amorphous InGaZnO4 of low density (5.53 g/cm³), Ga atom (bonded to 4 O at 1.82 to 1.91 Å), defect-free, quenched sample 4 by r²SCAN with semicore states (remark: such values missed their lab check; a learned potential made the glass) => ⁷¹Ga quadrupole coupling C_Q (eQV_zz/h) -20.0 MHz